Simulation summary

Formula  System  Functional  Remark  Result
single O-for-Ti substitution 4.7 Å under the terminating Si plane of C54 TiSi$_{2}$(111)  axis convention a < b < c, O relaxes away from the substitutional site  r2SCAN+rVV10 on rescaled rev-vdW-DF2 geometries  the same calculation in rev-vdW-DF2 missed its lab check on pure metals; the clean surface is partly reconstructed  E$_{sub}$ (O from H$_{2}$O(g) − H$_{2}$(g), Ti to Ti(s)) 3.60 eV
N in place of one Mo atom 5.0 Å below the Si-terminated tetragonal MoSi2(112) surface  N relaxes off the site  BEEF-vdW on rescaled rev-vdW-DF2 geometries  the same calculation in rev-vdW-DF2 missed its lab check on pure metals  ΔE for host + NH$_{3}$(g) → host with N in place of one Mo + 3/2 H$_{2}$(g) + Mo(s) 5.22 eV
Nb in place of one W atom 4.4 Å below the W(110) surface  -  r2SCAN+rVV10 on rescaled rev-vdW-DF2 geometries  the same calculation in rev-vdW-DF2 missed its lab check on pure metals  substitution energy E$_{sub}$ (Nb on the W site, elemental solid reference states) -0.41 eV
Al(111) with one Al atom 4.7 Å below the surface replaced by Br  -  RPBE on rescaled rev-vdW-DF2 geometries  the same calculation in rev-vdW-DF2 missed its lab check on pure metals  incorporation energy of Br in place of Al (Br supplied by gaseous HBr minus ½ H$_{2}$, displaced atom going to crystalline Al) 2.47 eV
Nb(110) with one Nb atom 4.6 Å below the surface replaced by O  O moves off-site on relaxation  BEEF-vdW on rescaled rev-vdW-DF2 geometries  the same calculation in rev-vdW-DF2 missed its lab check on pure metals  E$_{sub}$ (O from H$_{2}$O(g) − H$_{2}$(g), Nb to Nb(s)) 0.58 eV
substitutional P at the Ni site 1.7 Å below the Ni/Si-terminated NiSi(111) surface  unit cell with b < a < c, P leaves the site during geometry optimization  BEEF-vdW on rescaled rev-vdW-DF2 geometries  the same calculation in rev-vdW-DF2 missed its lab check on pure metals; a host atom moved far off its site; metastable, as the impurity lies over 1 eV lower away from the site  reaction energy for substituting P for Ni, consuming PH$_{3}$(g) and releasing 3/2 H$_{2}$(g) and ferromagnetic Ni(s) 1.55 eV; segregation energy relative to the equivalent site 4.0 Å below the surface (negative if this site is favored) -0.83 eV
Si-terminated NiSi$_{2}$(111) surface with one Si atom at 4.6 Å depth replaced by Ag  -  rev-vdW-DF2  this method missed its lab check on pure metals  substitution energy E$_{sub}$ (Ag on the Si site, elemental solid reference states) 0.53 eV
Mg in place of one Pt atom 4.6 Å below the Pt(111) surface  -  RPBE on rescaled rev-vdW-DF2 geometries  the same calculation in rev-vdW-DF2 missed its lab check on pure metals  substitution energy E$_{sub}$ (Mg on the Pt site, elemental solid reference states) -2.47 eV
one platinum atom incorporated on the ruthenium sublattice of RuAl at 4.3 Å below the aluminum-terminated (100) face  -  BEEF-vdW on rescaled rev-vdW-DF2 geometries  the same calculation in rev-vdW-DF2 missed its lab check on pure metals  substitution energy E$_{sub}$ (Pt on the Ru site, elemental solid reference states) -1.25 eV
single Cu-for-Ru substitution in the uppermost atomic plane of Ru(10$\bar{1}$0)  -  RPBE on rescaled rev-vdW-DF2 geometries  the same calculation in rev-vdW-DF2 missed its lab check on pure metals  substitution energy E$_{sub}$ (Cu on the Ru site, elemental solid reference states) -0.21 eV; segregation energy relative to the equivalent site 4.6 Å below the surface (negative if this site is favored) -1.00 eV
Mo(110) with one Mo atom 4.4 Å below the surface replaced by Sc  -  BEEF-vdW on rescaled rev-vdW-DF2 geometries  the same calculation in rev-vdW-DF2 missed its lab check on pure metals  substitution energy E$_{sub}$ (Sc on the Mo site, elemental solid reference states) -0.20 eV
Ta(110) with one Ta atom 4.6 Å below the surface replaced by Cl  Cl moves off-site on relaxation  rev-vdW-DF2  this method missed its lab check on pure metals  incorporation energy of Cl in place of Ta (Cl supplied by gaseous HCl minus ½ H$_{2}$, displaced atom going to crystalline Ta) 2.17 eV
Al on Ti's site in amorphous TiB2  mean over sites  RPBE on r2SCAN geometries  not checked against measurements; a learned potential made the glass  E$_{sub}$ (vs. bulk Al and bulk Ti) 1.87 eV
P substituting for one Ir atom 4.6 Å beneath the stepped Ir(211) surface  -  rev-vdW-DF2  this method missed its lab check on pure metals  ΔE for host + PH$_{3}$(g) → host with P in place of one Ir + 3/2 H$_{2}$(g) + Ir(s) 1.07 eV
Cu_W in a-WN  averaged over sites  RPBE on r2SCAN geometries  not checked against measurements; a learned potential made the glass  E$_{sub}$ (vs. bulk Cu and bulk W) 0.96 eV
I in place of one Cu atom in the top plane of the Cu(100) surface  I relaxes off the site  RPBE on rescaled rev-vdW-DF2 geometries  the same calculation in rev-vdW-DF2 missed its lab check on pure metals; metastable, as the impurity lies lower away from the site  incorporation energy of I in place of Cu (I supplied by gaseous HI minus ½ H$_{2}$, displaced atom going to crystalline Cu) -0.81 eV; segregation energy relative to the equivalent site 5.4 Å below the surface (negative if this site is favored) -3.49 eV